First-principles data

[one-shot HSE06 on r²SCAN+rVV10 orbitals and geometries] slab model of the tetragonal HfO₂ (110) surface (P42/nmc, free-standing, 6 cation layers), indexed on a 3.6 × 3.6 × 5.2 Å cell, with 2 × (O replaced by 2 F) on each face per 26 Å² cell (remark: not checked against measurements): bulk energy of the parent phase with respect to monoclinic P21/c bulk = 155.5 meV per cation